First-principles data

Ba3HfTiSnO9 in P3m1 / MACE-MPA-0+D3(BJ) (machine-learned potential) / cell volume per atom: 13.9 A^3/atom
SrCa3Au2Sb2 in P-4m2 / SOGGA / cell volume per atom: 26.0 A^3/atom